Calculated properties

Task: estimate the PET-OMat-S+D3(BJ) (machine-learned potential) result for a sheet of InGaSe2 (P3m1) (4 layers).
Answer: cleavage energy E_cl 0.31 J m-2